crystal, case, functional, remark, ¹⁷O quadrupolar coupling constant C_Q [MHz]
amorphous InGaZnO4 of low density (5.24 g/cm³), "O atom (bonded to 2 In, 1 Ga and 1 Zn at 1.93 to 2.39 Å), defect-free, quenched sample 7", LAK on r2SCAN geometries, such values missed their lab check; a learned potential made the glass, 2.16